Simulation summary

a-Ge12Se38Si50 / r²SCAN+rVV10 (remark: a learned potential made the glass) / density 3.541 g/cm³ / Young's modulus 49.7 GPa / mean coordination 3.24 / mean bond length 2.360 Å / formation energy -0.106 eV/atom
a-Si0.74Sr0.13Y0.13O1.805 / r²SCAN+rVV10 (remark: a learned potential made the glass) / density 3.029 g/cm³ / Young's modulus 67.2 GPa / mean coordination of the cations 4.64 / mean bond length 1.929 Å / formation energy -3.15 eV/atom
a-Ge35Se22.1Te42.9 / a learned potential / density 4.954 g/cm³ / number density 30.56 atoms/nm³ / mean coordination 2.755
a-Zr0.41Hf0.32Al0.27O1.865 / r²SCAN+rVV10 (remark: a learned potential made the glass) / density 6.384 g/cm³ / Young's modulus 141 GPa / mean coordination of the cations 6.00 / mean bond length 2.054 Å / formation energy -3.57 eV/atom